Calculated properties

Task: estimate the WC result for a (11-20) slab of MgScS2 (space group R-3m) (9.0 Å film).
Answer: work function 2.8 eV

Task: estimate the r²SCAN+SOC result for the (100) surface of YPd2Si2 (space group I4/mmm) (8.2 Å film).
Answer: work function 4.3 eV

Q: What does vdW-DF3-opt1 give for a sheet of TaSnSSe3 (remark: doubtful)?
A: The work function is 5.4 eV.

Q: What does hybrid DFT (HSE06) give for a (10-11) slab of AuAg4 (space group R-3m) (7.4 Å film)?
A: The work function is 4.2 eV.